[r2SCAN+rVV10] a shorted capacitor of tetragonal (P4mm) BaTiO3 (001) between Pt(001) electrodes, 17 cation planes thick, ending in BaO, fcc Pt strained to fit the film, abrupt single-domain model, with Ca in place of all the outermost cations at its top interface, polarized away from the top interface, planes counted from the interface that the polarization points away from (remark: not checked against measurements): PDOS of cation plane 13 at the Fermi level = 1.4e-06 per eV per cation, PDOS of cation plane 14 at the Fermi level = 0.00036 per eV per cation, PDOS of cation plane 15 at the Fermi level = 0.00012 per eV per cation, PDOS of cation plane 16 at the Fermi level = 0.0061 per eV per cation, PDOS of cation plane 17 at the Fermi level = 0.018 per eV per cation
[r2SCAN+rVV10] VN(001)/P4mm-PbTiO3(001)/VN(001) capacitor under short-circuit boundary conditions, 16 cation planes thick, ending in TiO2 below and PbO above, rock-salt VN strained to fit the film, abrupt single-domain model, polarized away from the top interface, planes counted from the interface that the polarization points away from (remark: not checked against measurements; the electrode is strained by up to 5.3%): PDOS of cation plane 13 at the Fermi level = 0.0062 per eV per cation, PDOS of cation plane 14 at the Fermi level = 0.61 per eV per cation, PDOS of cation plane 15 at the Fermi level = 0.0046 per eV per cation, PDOS of cation plane 16 at the Fermi level = 0.062 per eV per cation